## TiO2 in the α-PbO2 structure with 1 Ti replaced by Be and 1 oxygen vacancy in a cell of 16 formula units, most favorable arrangement found, P1 symmetry, no external stress
HSE06 on r2SCAN+rVV10 geometries results
remark: not checked against measurements; the α-PbO2-type cell is partly reconstructed; the α-PbO2-type cell's phonons weren't tested
theoretical VBM–CBM gap: 4.2 eV